DFT results

According to RPBE//rev-vdW-DF2, the reaction Al(CH3)2ClI* + Cu* → Al(CH3)ClI* + Cu(CH3)* on Al/Cu-terminated θ-CuAl2(101) has an activation barrier with respect to the separately adsorbed reactants of 1.40 eV.

At the r2SCAN+rVV10//rev-vdW-DF2 level, the reaction Ta((CH3)3CN)(N(CH3)2)2N* + H* → Ta((CH3)3CN)(N(CH3)2)N* + HN(CH3)2* on N-terminated ε-TaN(10-11) (remark: the same calculation in rev-vdW-DF2 missed its lab check) shows an activation barrier with respect to the separately adsorbed reactants of 1.83 eV.

According to r2SCAN+rVV10//rev-vdW-DF2, the reaction SiH4* + Cl* → SiH3* + HCl* on Si-terminated CoSi2(111) precovered with 9.9 Cl per nm² (1.12 nm² cell) (remark: the same calculation in rev-vdW-DF2 missed its lab check on clean surfaces' barriers; the surface itself rearranges; the layer rearranges into a lower form than its reference; the layer has a lower arrangement that the search missed; the barrier may be too high, as the path starts above the reactants' lowest state; the layer rearranges into a higher form than its reference, and a lower one may exist; may include a further rebuilding of the surface) has an activation barrier with respect to the separately adsorbed reactants of 3.33 eV.

At the RPBE//rev-vdW-DF2 level, the surface reaction RuCl4* + AlH3* ⟶ AlH3Cl* + RuCl3* on the Al/Ru-terminated RuAl(110) slab (remark: only an estimate, as no saddle converged; further bonds break past the saddle) shows an activation barrier with respect to the separately adsorbed reactants of 1.24 eV.

According to r2SCAN+rVV10//rev-vdW-DF2, the reaction Al(CH3)3I* + ZrI3* → Al(CH3)2I* + Zr(CH3)I3* on Al-terminated D023-ZrAl3(110) (remark: the same calculation in rev-vdW-DF2 missed its lab check; an adsorbate has partly split; the saddle is only one stage's, and another may be higher; the barrier may be too low, as DFT didn't follow the whole path; DFT didn't follow the whole path) has an activation barrier with respect to the separately adsorbed reactants of 0.34 eV.

According to r2SCAN+rVV10//rev-vdW-DF2, the reaction IrCl(CO)3* + Zn* → Ir(CO)3* + ZnCl* on Ir(111) precovered with 15.5 Zn per nm² (surface cell area 1.03 nm²) (remark: the same calculation in rev-vdW-DF2 missed its lab check on clean surfaces' barriers; it may split as it lands; the barrier may be too low, as DFT didn't follow the whole path; DFT didn't follow the whole path) has an activation barrier with respect to the separately adsorbed reactants of 0.25 eV.

According to r2SCAN+rVV10//rev-vdW-DF2, the reaction Rh(cod)(Cp)* + O* → Rh(cod)* + cyclo[CH(O)CHCHCHCH]* on Rh(211) (cod: 1,5-cyclooctadiene) (remark: the same calculation in rev-vdW-DF2 missed its lab check; an adsorbate's ring lies on the surface, and has nearly left its metal; only an estimate, as no saddle converged; the slab's lower magnetic state isn't used) has an activation barrier with respect to the separately adsorbed reactants of 1.22 eV.

At the RPBE//rev-vdW-DF2 level, the reaction Ru(EtCp)(dmpd)* + O* → Ru(EtCp)* + CH3C(CH2)CHC(CH3)CH2O* on Ru(10-11) (dmpd: 2,4-dimethylpentadienyl) (remark: only an estimate, as no saddle converged) shows an activation barrier with respect to the separately adsorbed reactants of 0.41 eV.